monoclinic HfO2 (P21/c), Al on Hf's site next to Ta on Hf's site, charge +1, spin 1/2, about C1 symmetry, nucleus: Hf with 7 O at 2.03 to 2.28 Å, 2.28 Å from the atom with the most spin / r2SCAN on HSE06 geometries (remark: a lower, rearranged state exists; the isotropic part lacks core polarization) / isotropic ¹⁷⁷Hf hyperfine coupling a -14.7 MHz / axial ¹⁷⁷Hf hyperfine coupling b (A∥ = a + 2b) -0.72 MHz